Simulation summary

hybrid DFT (HSE06) run on HfScIr2 in P4_2/mmc finished: calculated band gap = 0.00 eV
hybrid DFT (HSE06) run on PbSnS2 in Amm2, -0.5% biaxial strain in the (001) plane finished: calculated band gap = 0.94 eV; vs experiment: unstrained PbSnS2 (Pnma): optical gap = 1.05 eV
DFT (PBEsol) run on ordered CdS0.6Se0.2Te0.2 in R3m finished: calculated band gap = 0.00 eV
r²SCAN-L run on Ta4Mo3 in I4/mmm, +1% uniaxial strain along [100] finished: calculated band gap = 0.00 eV